Simulation summary

Task: estimate the r²SCAN+D3(BJ) result for Ag4TeSe [P4mm].
Answer: lattice constant a 5.812 Å, lattice constant c 4.416 Å, density 7.101 g/cm³, mean distance to the nearest neighbour 2.587 Å and mean distance from Ag to its 6 nearest neighbours 2.815 Å

Task: estimate the HISS result for CsCl-type AlCo ([110]–[001] shear strain: +1.2%).
Answer: lowest optical phonon at the zone centre (negative if imaginary) 343.8 cm⁻¹

Q: What does rVV10 give for Nb3TaSe8 [R-3m]?
A: The density of states within about 0.4 eV of the Fermi level is 0.565 states/eV per atom, the shear modulus (Hill average) is 18.87 GPa, the Young's modulus (Hill average) is 48.99 GPa, the elastic constant C11 is 112.4 GPa, the elastic constant C12 is 23.32 GPa and the elastic constant C13 is 15.29 GPa.

Q: What does DFT-PBEsol give for NaKRbF3 [Imm2]?
A: The mean electronic relative permittivity is 1.994 and the long-wavelength refractive index (mean over directions) is 1.412.